DFT results

vacant O site in amorphous In–Ga–Zn oxide (In:Ga:Zn = 1:1:4), averaged over samples by r2SCAN (remark: a learned potential made the glass; not checked against measurements) → long-range migration barrier from the deepest site (charge +2) 1.42 eV
Cl loss from SiCl3CH3* to give SiCl2CH3* and Cl* on Si-terminated C49-TiSi2(021) (a axis shortest, b axis longest) by optB88-vdW//rev-vdW-DF2 (remark: not checked against measurements) → reaction energy (each species adsorbed separately) -1.00 eV
O/TiN(111) (1 ML in bulk-continuation N sites, 1/3 of the O present as OH), surface Ti atom (bonded to 3 O, and to O of the adsorbate; 0.6 Å above the adsorbate-free surface's top heavy atom) beside reacted O3 (split into O (on Ti) and O2 (on Ti)), coverage 1.08 × 10¹⁴ cm⁻² by RPBE ΔSCF on r²SCAN+rVV10 geometries (remark: its lab check passed, but had no case like this; an idealized termination; its calibration, in a metal, may not carry over; other products may be lower) → core-level Ti 2p3/2 binding energy (from the Fermi level, calibrated to one measured line) 456.02 eV
amorphous TiO2 with 4.1 OH/nm², bis(2,4-dimethylpentadienyl)ruthenium adsorbed, A = 1.46 nm², P = 10 Pa by transition-state theory on r²SCAN+rVV10 (remark: not checked against measurements; one patch of a glass that a learned potential made) → log10 of the equilibrium fractional coverage by the intact molecule, ignoring reactions (250 °C) -2.3
polar orthorhombic (Pca21) ZrO2 with Lu on 12.5% of the cation sites and compensating vacancies on 3.12% of the O sites, stress-free, one quasi-random Zr28Lu4O62 cell by r2SCAN (remark: not checked against measurements; uncertain, as one strain is very soft) → Hill bulk modulus 201 GPa, Hill shear modulus 84 GPa
reaction Ru(C2H5)Cp(CO)2* → Ru(C2H4)Cp(CO)2* + H* on Ru(0001) precovered with 10.1 O per nm², supercell area of 1.59 nm² by harmonic transition-state theory on rev-vdW-DF2 (remark: this method missed its lab check on clean surfaces' barriers; may be too fast, as any rise to the separated fragments isn't counted) → log10 of the forward rate constant in s⁻¹ (200 °C) 8.0, log10 of the forward rate constant in s⁻¹ (300 °C) 9.1, log10 of the forward rate constant in s⁻¹ (400 °C) 9.9
otherwise uncovered silicon (001) surface with 2×1 periodicity, reaction SiH2Cl* → SiHCl* + H* (decomposition of an adsorbed fragment; the group's H moves to a surface Si atom that is three or more bonds from its site, and its Si atom bonds to a surface Si atom that is two bonds from its site) at the two atoms of one dimer (Si-SiH2Cl and Ge-Cl), 2.36 nm² supercell by r²SCAN+rVV10 (remark: a bare dimer is flat rather than buckled in some state) → zero-point correction to the reaction energy 0.01 eV
reaction CH2C* → CH2* + C* on Si-terminated hexagonal MoSi2(10-11) by RPBE//rev-vdW-DF2 (remark: not checked against measurements) → reaction energy (each species adsorbed separately) 0.02 eV
amorphous InGaZnO4 cooled from the melt at 3 K/ps, defect-free by r²SCAN ΔSCF (remark: such values missed their lab check; a learned potential made the glass) → change in the mean binding-energy difference O 1s less In 3d (relative to crystalline In2O3, highest of 7 quenched samples) 0.20 eV, scatter (1σ) of the change in the mean binding-energy difference O 1s less In 3d (over 7 quenched samples) 0.07 eV, change in the mean binding-energy difference O 1s less Zn 2p (relative to crystalline ZnO, mean over 7 quenched samples) -0.33 eV, change in the mean binding-energy difference O 1s less Zn 2p (relative to crystalline ZnO, lowest of 7 quenched samples) -0.45 eV, change in the mean binding-energy difference O 1s less Zn 2p (relative to crystalline ZnO, highest of 7 quenched samples) -0.17 eV, scatter (1σ) of the change in the mean binding-energy difference O 1s less Zn 2p (over 7 quenched samples) 0.1 eV
grain-boundary Pd in bcc Mo, S3 (111)[1-10] symmetric tilt boundary, 1 solute atom per 0.69 nm² by r2SCAN (remark: only its sign was checked against measurements) → Rice-Wang change in the work of separation per solute atom (negative if embrittling) (solute at its most stable site on either fracture surface) -0.36 eV, change in the work of separation per area (solute at its most stable site on either fracture surface) -0.08 J/m²
fluorine-modified amorphous HfO2 (bare starting surface, 7.5 substitutions/nm², each replacing one O with 2 F), 1.20 nm² supercell by r²SCAN+rVV10 (remark: a rebuilt layer, which a real surface needn't reach; one patch of a glass that a learned potential made; the slab may be too thin) → mean Bader charge before the modification (surface Hf bonded to 1 F of the added atoms) 2.70 e, mean Bader charge after the modification (surface Hf bonded to 1 F of the added atoms) 2.72 e, mean length of the intact back bonds to O before the modification (surface Hf bonded to 1 F of the added atoms) 2.145 Å, mean length of the intact back bonds to O after the modification (surface Hf bonded to 1 F of the added atoms) 2.118 Å
an O vacancy near the interface of SiO2 on Si(001), 1.5 Å into the amorphous SiO2 from interface 2, at a site bonded to 2 Si, Fermi level at the VBM of Si, against O2 molecules by HSE06 (remark: one site in one model; not checked against measurements) → formation energy (charge 0) 5.22 eV
ZB InP, V_In, spin-polarized, total moment 1 μB at charge state -2 and 0 μB at charge state -3 by HSE06 (remark: such values missed their lab check) → relaxation energy (charge -2, from the geometry of charge -3) 0.27 eV, Huang Rhys factor (charge -2, from the geometry of charge -3) 22, effective phonon energy (charge -2, along the -2/-3 configuration coordinate) 11 meV, relaxation energy (charge -3, from the geometry of charge -2) 0.44 eV, Huang Rhys factor (charge -3, from the geometry of charge -2) 33, effective phonon energy (charge -3, along the -2/-3 configuration coordinate) 13 meV
amorphous Al2O3 with 7.2 OH groups/nm², C atom (bonded to 3 H and N) of intact adsorbed HNEtMe, coverage 0.90 × 10¹⁴ cm⁻² by r²SCAN+rVV10 (remark: one small patch, and a learned potential made the glass; the surface is metastable, as it has a lower form) → bond length C-H 1.09 Å, bond length C-N 1.48 Å, height above the adsorbate-free surface's top heavy atom 0.5 Å
dissociative ionization of gas-phase RuHCl by electron impact to give RuCl⁺ + H + 2e⁻ by PBE0-D3(BJ)//ωB97X-D3(BJ) (remark: not checked against measurements; a ground state's spin is unsure) → thermochemical threshold energy at 0 K 10.50 eV
gas-phase dissociation MoCl4(NCMe)2 → MoCl4(NCMe) + MeCN, NCMe: acetonitrile by B2GP-PLYP-D3(BJ)//ωB97X-D3(BJ) (remark: not checked against measurements) → bond dissociation energy at 0 K 0.56 eV